We ran r2SCAN + T-matrix and Boltzmann transport on a C_N center in β-Si3N4 (threefold-axis N site (2c), charge state 0, 1 unpaired spin, defect density 1 × 10^20 cm^-3, isotropic average) (remark: this method missed its lab check; leaves out scattering by the defect's spin or reorientation; this method makes the pure crystal's conductivity far too high) and found that its added thermal resistivity at 300 K is 0.68 m K/kW.